Calculated properties

- RhPtSbTe<sub>3</sub> (#4), (001) surface, slab: large: RPBE ΔE_OH* (RPBE) 0.91 eV, ΔE_OOH* (RPBE) 4.07 eV, OH adsorption energy minus OOH adsorption energy using the RPBE functional -3.17 eV
- CuBe7Zn4 (P-3m1), (10-10) surface: RPBE ΔE_OH* (RPBE) -1.30 eV, RPBE adsorption energy of Cl -1.28 eV, ΔE_Cl* − ΔE_OH* from RPBE 0.02 eV
- IrO<sub>2</sub> (#205), (111) surface: RPBE ΔE_OH* (RPBE) 0.33 eV, ΔE_OOH* (RPBE) 3.42 eV, OH adsorption energy minus OOH adsorption energy using the RPBE functional -3.1 eV
- Zr<sub>7</sub>C<sub>3</sub>S<sub>6</sub> (#162), (0001) surface: RPBE ΔE_OH* (RPBE) -2.45 eV, ΔE_CO* (RPBE) -1.04 eV, OH adsorption energy minus CO adsorption energy using the RPBE functional -1.41 eV